Calculated properties

amorphous SiO2 with 4.1 OH per nm², Mo(CO)6 adsorbed on a full inhibitor layer of butyl(dimethylamino)dimethylsilane (bound by SiMe2(nBu)(NMe2) + H* → SiC6H15* + C2H7N; 2.1 per nm²), less one molecule per cell,, 1.45 nm² cell by transition-state theory on optB88-vdW//r2SCAN+rVV10 (remark: not checked against measurements; one patch of a glass that a learned potential made; the slab has a lower form; with estimated vibrations) -> k<sub>B</sub> T² d ln k<sub>des</sub>/dT for molecular desorption at 250 °C 0.65 eV, log10(k<sub>des</sub>/s⁻¹) for molecular desorption at 150 °C 8.7, log10(k<sub>des</sub>/s⁻¹) for molecular desorption at 250 °C 10.2, log10(k<sub>des</sub>/s⁻¹) for molecular desorption at 350 °C 11.2
NH<sub>2</sub>/NH-terminated amorphous Si<sub>3</sub>N<sub>4</sub> (4.3 NH<sub>2</sub>/nm², 4.3 NH/nm²), tetrakis(dimethylamido)hafnium adsorbed on a full inhibitor layer of trichloro(propyl)silane (bound by Si(nPr)Cl3 + H* → SiC3H7Cl2* + HCl; 2.6 per nm²), supercell area of 1.16 nm² by transition-state theory on r2SCAN+rVV10 (remark: not checked against measurements; one patch of a glass that a learned potential made; the slab has a lower form; with estimated vibrations) -> k<sub>B</sub> T² d ln k<sub>des</sub>/dT for molecular desorption at 250 °C 0.68 eV, log10 of the prefactor of molecular desorption in s⁻¹ at 250 °C 19.1, log10(k<sub>des</sub>/s⁻¹) for molecular desorption at 150 °C 11.0, log10(k<sub>des</sub>/s⁻¹) for molecular desorption at 250 °C 12.6
amorphous Al<sub>2</sub>O<sub>3</sub> with 7.2 OH/nm², tetrakis(dimethylamido)titanium adsorbed, supercell area of 1.11 nm² by transition-state theory on rev-vdW-DF2//r2SCAN+rVV10 (remark: not checked against measurements; one patch of a glass that a learned potential made; the slab has a lower form) -> k<sub>B</sub> T² d ln k<sub>des</sub>/dT for molecular desorption at 250 °C 1.17 eV, log10(k<sub>des</sub>/s⁻¹) for molecular desorption at 150 °C 8.3, log10(k<sub>des</sub>/s⁻¹) for molecular desorption at 250 °C 11.0, log10(k<sub>des</sub>/s⁻¹) for molecular desorption at 350 °C 12.8
pristine W(110), MoO2Cl2 adsorbed on a full inhibitor layer of trimethoxy(propyl)silane (bound by Si(nPr)(OMe)3 → SiC5H13O2* + CH2O* + ½ H2; 2.0 per nm²), supercell area of 1.48 nm² by transition-state theory on optB88-vdW//r2SCAN+rVV10 (remark: not checked against measurements; the adsorbed precursor is ionized, so this holds only at about one per cell; the reference layer relaxed to a lower form; with estimated vibrations) -> k<sub>B</sub> T² d ln k<sub>des</sub>/dT for molecular desorption at 400 °C 1.16 eV, log10(k<sub>des</sub>/s⁻¹) for molecular desorption at 250 °C 5.2, log10(k<sub>des</sub>/s⁻¹) for molecular desorption at 400 °C 7.8, log10(k<sub>des</sub>/s⁻¹) for molecular desorption at 550 °C 9.3
pristine Ru(0001), AlCl3 adsorbed on a full inhibitor layer of (dimethylamino)trimethylsilane (bound by SiMe3(NMe2) → SiC5H14N* + ½ H2; 1.9 per nm²), less one molecule per cell,, supercell area of 1.57 nm² by transition-state theory on optB88-vdW//r2SCAN+rVV10 (remark: not checked against measurements; with estimated vibrations) -> k<sub>B</sub> T² d ln k<sub>des</sub>/dT for molecular desorption at 250 °C 2.56 eV, log10(k<sub>des</sub>/s⁻¹) for molecular desorption at 150 °C -13.5, log10(k<sub>des</sub>/s⁻¹) for molecular desorption at 250 °C -7.6, log10(k<sub>des</sub>/s⁻¹) for molecular desorption at 350 °C -3.7
amorphous HfO<sub>2</sub> with 6.7 OH/nm², tricarbonyl(trimethylenemethane)ruthenium adsorbed on a full inhibitor layer of acetic acid (bound by AcOH + OH* → C2H3O2* + H2O; 6.7 per nm²), supercell area of 1.19 nm² by transition-state theory on optB88-vdW//r2SCAN+rVV10 (remark: not checked against measurements; one patch of a glass that a learned potential made; with estimated vibrations) -> k<sub>B</sub> T² d ln k<sub>des</sub>/dT for molecular desorption at 250 °C 0.71 eV, log10(k<sub>des</sub>/s⁻¹) for molecular desorption at 150 °C 9.1, log10(k<sub>des</sub>/s⁻¹) for molecular desorption at 250 °C 10.7, log10(k<sub>des</sub>/s⁻¹) for molecular desorption at 350 °C 11.8